| compound | space group | system | theory | remark | result | expt. |
|---|---|---|---|---|---|---|
| P-4m2 InAlP₂ doped with 1.4×10^21 cm^-3 C on P sites (6.25% substitution) | - | ordered alloy, neutral dopants in a periodic supercell, undoped r2SCAN lattice parameters, without SOC | r2SCAN | the same calculation in HSE06 missed its lab check | computed carrier-induced bandgap shift at matched hole density (undoped host, uniform neutralising background) 0.054 eV; optical effective mass of the undoped host with the same number of holes in a jellium background 0.702 mₑ; unscreened plasma energy of the undoped host at the same hole concentration with a jellium background 1.63 eV | - |
| Bi adatom at a close-packed Au(100) step | - | - | r²SCAN+rVV10 | this method missed its lab check on metal adatoms | E_ads at the step foot (vs. free atom, negative = bound) -3.505 eV | - |
| SiC (silicon carbide) | F4̄3m | isobaric, 8 GPa hydrostatic pressure | r2SCAN | - | cell length a 4.307 angstrom | SiC (β (3C), F-43m) at ambient pressure: a = 3.073, c = 7.57 Å (hexagonal setting of cubic cell) |
| non-crystalline In–Ga–Zn oxide with [In]:[Ga]:[Zn] = 3:2:1 | - | In atom (bonded to 6 O; 3.64 Å from the defect) at an O vacancy (charge 0; the missing O was bonded to 3 In and 1 Ga; nearest metals Ga at 1.6 Å, In at 2.0 Å, In at 2.6 Å, In at 2.6 Å and In at 3.6 Å) | r2SCAN | such values missed their lab check, which had only other elements; a learned potential made the glass | ¹¹⁵In nuclear quadrupole coupling constant (C_Q) -179 MHz; electric-field-gradient (EFG) asymmetry η 0.53 | - |
| monoclinic zirconium dioxide | P2₁/c | Tc_Zr defect, charge 0, spin 3/2, about C1 symmetry, nucleus: Zr with 7 O at 2.06 to 2.29 Å, 3.36 Å from the atom with the most spin | r²SCAN on HSE06 geometries | hardly checked against measurements for such a metal; the isotropic part is numerically unsure by about 3 MHz; the isotropic part lacks core polarization; in a test radical the isotropic part was over 25% off the all-electron value | a_iso(⁹¹Zr) -4.16 MHz | - |
| amorphous HfO₂ film with Ti₃AlC(001) top and bottom electrodes | - | Al atom (bonded to 1 C at 2.17 Å, 5 Ti at 2.90 to 3.06 Å and 1 Hf at 3.33 Å; bonded to the added C; in the electrode's outer plane) at C on O's site (0.4 Å outside the electrode's outer plane) in a stack | r²SCAN ΔSCF | atoms' shifts narrowly missed their lab check; one small model of the interface; includes a wider rearrangement of the stack; atoms move off their sites; the stack's own moments are left out | Al 2p XPS peak position in binding energy (EF = 0, calibrated to one measured peak) 72.60 eV | - |
| CuAl₂ (copper dialuminide) | I4/mcm | Mn_Cu-O_i pair, θ phase, supercell of 96 sites, pair separation 5.69 Å, no common host neighbour, O coordinated by 4 Al | r2SCAN | not checked against measurements; the functionals find different magnetic states | Eb (positive if bound) -0.022 eV | - |
| oxidation of the Si–H bond in the silicon cluster model Si(SiH₃)₃–H by peracetic acid in water | - | oxidation by a one-step mechanism, 1 mol dm⁻³ etchant, 3 explicit water molecules added | DLPNO-CCSD(T)/CBS//B3LYP-D4 plus ωB97M-V/SMD solvation | this method missed its lab check | activation Gibbs energy ΔG‡ with respect to separated reactants, Si–O and H–O bonds forming, Si–H and O–O bonds breaking, H transfer, 25 °C 141.4 kJ mol⁻¹ | - |
| alpha-aluminum oxide | R3̄c | Vac_O-Ga_Al, most stable geometry for each charge state | r2SCAN | its two charges lie on unlike sites or axes; not checked against measurements | (2+/0) thermodynamic transition level above the valence band edge 2.40 eV; pressure coefficient of ε(+2/0) − EV -16 meV/GPa; linear pressure coefficient of E_CBM − ε(+2/0) 66 meV/GPa | - |
| baddeleyite-type hafnia | - | In_Hf-In_Hf, charge 0, atom: In with 7 O at 2.09 to 2.42 Å, part of the defect | HSE06 ΔSCF on r²SCAN geometries | such values missed their lab check, which had only other elements | ΔEB(In 3d) relative to In_Hf (q = -1) 0.62 eV | - |
| SiO2 on the polar faces of Al0.25Ga0.75N | - | added Si atom (bonded to 4 N at 1.72 to 1.97 Å; 1.6 Å into the Al0.25Ga0.75N from the interface at the metal face (0001) of Al0.25Ga0.75N) at a Ga dangling bond (backed by three N) with Si in place of the Ga (charge +2; 1.6 Å into the Al0.25Ga0.75N from the interface at the metal face (0001) of Al0.25Ga0.75N) in a stack | r²SCAN ΔSCF on HSE06 geometries | atoms' shifts narrowly missed their lab check; one small model of the interface; the frozen core made Si's shifts 12% too large in test molecules; includes this model's interface dipole | ΔBE(Si 2p) vs. the interior mean of defect-free amorphous SiO₂ 0.53 eV | - |
| SiI₃(ads) on the mixed Mo–Si termination of tetragonal MoSi₂(110) | - | - | r²SCAN+rVV10//rev-vdW-DF2 | the same calculation in rev-vdW-DF2 missed its lab check | formation energy w.r.t. HI(g) + SiH₄(g) + H₂(g) -4.91 eV | - |